First-principles data

Formula  Symmetry  System  Theory  Remark  Electron affinity [eV]
ZnGaBi  F-43m  (110) surface, 9.3 Å film  r2SCAN  -  3.9
S2 Zr1  R-3m, #166  freestanding sheet, 2-layer  HISS  -  5.2
Li2ZrO3  Cmmm  (100) surface, 8.4 Å film  r²SCAN+rVV10  -  1.2
S6 Sn2 Ti1  -  vanadium at the tin position in a sheet, doped with 12.5% vanadium  N12-SX  -  5.9
Cl3 Cr1 Rb1  C2/c, #15  (110) surface plane, film thickness 12.0 Å  r²SCAN+rVV10  not the ground state  2.8
α-cristobalite GeO2  P41212  (100) surface, 7.5 Å film  TM  -  4.4
In1 S2 Sc1  -  (11-20) slab, with a thickness of about 7 Å, orientation given in the ordered crystal's own axes  mTASK  -  3.3
Br1 Cs1 O3  R3m, #160  (11-20) surface plane, film thickness 12.9 Å  MS1  -  1.5